Calculated properties

Zr4NiRu3 in Im-3m, cubic / r2SCAN / max. atomic moment: 0.68 μB / saturation magnetisation μ_0M_s: 0.00 T / spin polarization ratio at the Fermi energy (absolute value): 0.00 % / energy of the lowest non-ferromagnetic order relative to the ferromagnetic state: -46 meV per magnetic atom
YZr2N3 in Immm / r2SCAN / cell volume per atom: 12.8 A^3/atom
Ti3Pd2 in I4/mmm, tetragonal / r2SCAN / max. atomic moment: 0.75 μB / saturation magnetisation μ_0M_s: 0.00 T / spin polarization ratio at the Fermi energy (absolute value): 0.00 % / energy of the lowest non-ferromagnetic order relative to the ferromagnetic state: -6 meV per magnetic atom
Sc5Co2 in C2/c, monoclinic / r²SCAN with the coupling to phonons / γ (r2SCAN, with SOC correction if any): 33.94 mJ/(mol K²)